ZnCoIr<sub>2</sub> (P4mm), (110) face, film thickness 3.8 Å
functional: hybrid DFT (HSE06)
remark: doubtful
work function Φ: 4.7 eV